Simulation summary

r2SCAN predicts that monoclinic Ba₃Mg₇In₄ (100) [#12] (Ba-terminated, with Mg beneath) has a WF of 2.7 eV.
HSE06 gives trigonal Ba₂MgH₆ (011̄1) [#164] (terminated by 2 H, with H beneath, from the bulk band edges) an electron affinity χ of 1.5 eV.